Simulation summary

compound & space group & case & functional & formation enthalpy [eV atom⁻¹] \\
\hline
Sr3WTe5 & P2/m & - & DFT (r2SCAN) & -1.37 \\
GeS4 & P1, No. 1 & spin polarisation off & r²SCAN+rVV10 & -0.22 \\